{"formula": "Cu2CoRhAl7", "sg": "C2", "xc": "PET-OMat-S (machine-learned potential)", "polycrystalline transverse sound velocity [km/s]": 3.338, "Debye temperature from elastic constants [K]": 458.5}
{"formula": "Cu2HgGeTe2S2", "sg": "Pmn21", "xc": "PET-OMAD-S+D3(BJ) (machine-learned potential)", "polycrystalline transverse sound velocity [km/s]": 1.756, "Debye temperature from elastic constants [K]": 207.7}
{"formula": "monoclinic Ag2Ba2InS2Se4Y", "sg": "No. 12", "xc": "DFT (PBEsol)", "polycrystalline transverse sound velocity [km/s]": 2.047, "Debye temperature from elastic constants [K]": 233.8}
{"formula": "orthorhombic ordered In0.5Ga2.5Sb1.5As0.5Bi", "sg": "No. 25", "xc": "PET-MAD-S 1.6 (machine-learned potential)", "polycrystalline transverse sound velocity [km/s]": 2.101, "Debye temperature from elastic constants [K]": 224.1}
{"formula": "MnIr3Al2", "sg": "P-3m1", "xc": "DFT (PBEsol)", "polycrystalline transverse sound velocity [km/s]": 2.910, "Debye temperature from elastic constants [K]": 407.1}
{"formula": "orthorhombic Co4Ge4NbZr", "sg": "No. 65", "xc": "PET-OMat-S (machine-learned potential)", "polycrystalline transverse sound velocity [km/s]": 2.855, "Debye temperature from elastic constants [K]": 391.3}
{"formula": "Pd3Ni3Ag2AuIn6", "sg": "R3", "xc": "PET-OMat-S (machine-learned potential)", "polycrystalline transverse sound velocity [km/s]": 1.729, "Debye temperature from elastic constants [K]": 218.6}
{"formula": "orthorhombic ordered Cd0.2Zn0.8Se0.6Te0.4", "sg": "No. 44", "xc": "DFT (PBEsol)", "polycrystalline transverse sound velocity [km/s]": 2.022, "Debye temperature from elastic constants [K]": 228.6}